First-principles data

1. Be₃MgSeTe₃ (space group R3m), uniaxial strain ∥ [0001]: -2.4%: GFN1-xTB (tight binding) strain energy 6.423 meV atom⁻¹, axial stress under uniaxial loading (tensile positive) -3.922 GPa
2. CdNa₂SnTe₄ (space group I4̄): HSE06 calculated VBM–CBM gap 1.92 eV
3. BaAg2AlSn (space group Imm2): PET-OMat-S (machine-learned potential) minimum optical phonon frequency ω_min at the Γ point (imaginary modes negative) 48.84 1/cm
4. MnPd₅ (space group P6̄2m): SevenNet-0 (machine-learned potential) (remark: not the ground state) minimum optical phonon frequency ω_min at the Γ point (imaginary modes negative) 70.26 1/cm
5. AlIn3 (space group P63/mmc): HSE06 DOS within ~0.4 eV of E_F 0.398 states/eV per atom, highest phonon frequency at q = 0 for the cell used in the calculation 136.3 1/cm
6. MgTe₃Zn₂ (space group Cmc2₁): SevenNet-l3i5 (machine-learned potential) formation energy per atom -0.61 eV per atom
7. Zn4TaNbN6 (space group C2): r2SCAN formation energy per atom -0.63 eV per atom
8. Bi₂IrLiO₆ (space group R3), (112̄0)-plane biaxial strain: -3.6%: PET-OMat-S (machine-learned potential) minimum optical phonon frequency ω_min at the Γ point (imaginary modes negative) 90.59 1/cm
9. InPd₃ (space group Pm3̄m): PBEsol DOS within ~0.2 eV of E_F 0.826 states/eV per atom, average v_F 3.513 10⁵ m/s, VRH shear modulus G 48.78 GPa, E_VRH 133.8 GPa, C11 205.8 GPa, C12 157.0 GPa
10. AsIRa₂ (space group R3̄m), uniaxial strain ∥ [112̄0]: -1%: r2SCAN+D3(BJ) calculated lowest direct bandgap 1.485 eV
11. zinc blende GaSb: DD-RSH-CAM calculated VBM–CBM gap 0.73 eV [measured: band gap = 0.75 eV (zincblende, 300 K)]
12. AsBa₂O₆Ta (space group Fm3̄m): r2SCAN hole conductivity effective mass (directional harmonic mean) 0.324 m0
13. CdRuTi₃Zn (space group I4/mmm): AM05 (remark: doubtful: it includes the strain energy of another functional's geometry) formation energy per atom -0.26 eV per atom
14. Cd₂Pb₂SeTe₃ (space group P3m1), cell parameters taken from Cd₂Hg₂SeTe₃: HSE06 calculated lowest direct bandgap 1.970 eV
15. TlScS2 (space group P63/mmc): r2SCAN (remark: without LO-TO splitting) highest phonon wavenumber at q = 0 (without LO–TO splitting) 370 1/cm
16. V4Cr3Fe (space group C2): r2SCAN average distance from Cr to its 8 nearest neighbors 2.486 Å, average distance from Fe to its 8 nearest neighbors 2.489 Å
17. Ag₅Cu (space group P4/mmm): PBEsol volume per atom 15.8 Å³ per atom
18. SrCuBi (space group P63/mmc): optB88-vdW (remark: without LO-TO splitting) highest phonon wavenumber at q = 0 (without LO–TO splitting) 167 1/cm
19. MgHfSiO5 (space group Cc), at 4 GPa: r2SCAN volume per atom 11.8 Å³ per atom
20. Ga3Al2AsSb4 (space group Imm2), +1.5% uniaxial strain along [010], other dimensions held: GW (G0W0 from HSE06) calculated VBM–CBM gap 1.04 eV
21. Al₂BInSb₄ (space group I4̄): r2SCAN D_calc 5.031 g/cm3, mean NN distance 2.478 Å, a 6.040 Å, lattice parameter c 12.06 Å, mean distance between the boron site and the 4 closest atoms 2.330 Å
22. Nb₂Pb (space group I4/mmm): HSE06 formation energy per atom 0.04 eV per atom
23. Ag₂NaRbTe₂ (space group P3̄m1): WC volume per atom 28.8 Å³ per atom
24. GaLiSSe (space group I2₁2₁2₁): TASK hole conductivity effective mass (directional harmonic mean) 0.658 m0
25. Mn₂OsSn (space group F4̄3m), cell parameters taken from Mn₂FeSn: r2SCAN (remark: without LO-TO splitting) highest phonon wavenumber at q = 0 (without LO–TO splitting) 255 1/cm
26. BaCsP (space group P4/nmm): PBEsol (remark: doubtful) average electronic part of the relative permittivity 6.601, zero-frequency electronic refractive index (directional average) 2.569
27. Ag₂Se₃Si (space group Cmc2₁): r2SCAN calculated lowest direct bandgap 1.245 eV
28. F₄FeLi (space group I4̄): PBEsol (remark: doubtful) hole conductivity effective mass (directional harmonic mean) 5.229 m0
29. CdHg₂S₂Se (space group R3m): M06-SX calculated lowest direct bandgap 0.768 eV, hole conductivity effective mass (directional harmonic mean) 0.183 m0
30. ZB InP: PBEsol κ_l,avg (300 K) 66.64 W/(m K), mean κ_lat of the monoisotopic crystal at room temperature 67.37 W/(m K) [measured: thermal conductivity = 68 W/(m K) (zincblende, 298 K)]
31. SeV (space group P6̄m2): PBEsol DOS within ~0.2 eV of E_F 0.858 states/eV per atom, average v_F 3.105 10⁵ m/s, polarization-averaged intraband plasma energy 4.120 eV, in-plane Drude plasma frequency 3.755 eV, ħω_p,c 4.768 eV, product of resistivity and electron mean free path, averaged over directions 10.43 10⁻¹⁶ Ω m²
32. TaPd (space group P4/nmm), +3% biaxial strain in the (001) plane, other dimensions held: PET-OMat-S (machine-learned potential) (remark: without LO-TO splitting) highest phonon wavenumber at q = 0 (without LO–TO splitting) 169 1/cm